First-principles data

WPtNi (space group I4mm, #107) / r2SCAN meta-GGA / ΔHf -0.12 eV per atom
InGaBSb3 (space group Imm2, #44) / r2SCAN meta-GGA / ΔHf 0.14 eV per atom
Zr3PdAu2Zn3 (space group P-62m) / r2SCAN meta-GGA (remark: doubtful: it includes the strain energy of another functional's geometry) / ΔHf -0.54 eV per atom
Zr2NiGe2 (space group C2/m, #12) / PET-OMat-S (machine-learned potential) / ΔHf -0.80 eV per atom
LiAuP2 (space group C2/m, #12) / PET-OMat-S (machine-learned potential) / ΔHf -0.37 eV per atom
La4Cu8Ge2SbP5 (space group Fmm2) / r2SCAN+SOC (remark: doubtful: it includes the strain energy of another functional's geometry) / ΔHf -0.74 eV per atom
Pd8Ga2Ge (space group Immm) / r2SCAN meta-GGA / ΔHf -0.47 eV per atom
Ge3Si (space group P21/m, #11) / PET-OMat-S+D3(BJ) (machine-learned potential) / ΔHf 0.02 eV per atom
Li2NbO3 (space group C2/m, #12) / DFT (PBEsol) / ΔHf -2.41 eV per atom
Sn2PtS6 (space group C2/m, #12) / PET-OMat-S+D3(BJ) (machine-learned potential) / ΔHf -0.54 eV per atom
Cs2PdSe2 (space group Pbam) / DFT (PBEsol) / ΔHf -0.90 eV per atom
Pd6SnTe2 (space group P-62m, #189) / SOGGA (remark: doubtful: it includes the strain energy of another functional's geometry) / ΔHf -0.39 eV per atom
Ta5NbMo6 (space group Immm, #71) / r2SCAN meta-GGA / ΔHf -0.19 eV per atom
Zr6GaBi2 (space group P-62m) / LAK (remark: doubtful: it includes the strain energy of another functional's geometry) / ΔHf -0.42 eV per atom
Pt4As7N (space group R3, #146) / DFT (PBEsol) / ΔHf -0.30 eV per atom
RbHgF2Br (space group P21/m, #11) / r2SCAN+D3(BJ)-ATM / ΔHf -1.88 eV per atom